Computed values

1. SrCa₂N₂ [P3̄m1]: TPSSh calculated smallest direct gap 2.557 eV
2. Pt₂RhAl [P4/mmm]: HSE06 density of states within about 0.2 eV of the Fermi energy 0.432 states/eV per atom, average vF 6.710 10⁵ m/s
3. Ta₂Ru₆Al₃Zn [I4mm]: MACE-MPA-0 (machine-learned potential) transverse elastic wave velocity in the polycrystal 3.256 km s⁻¹, θD from elastic constants 442.0 K
4. SnSi₅C₆ [P3m1]: GW (G₀W₀@r2SCAN) calculated band-gap energy 1.62 eV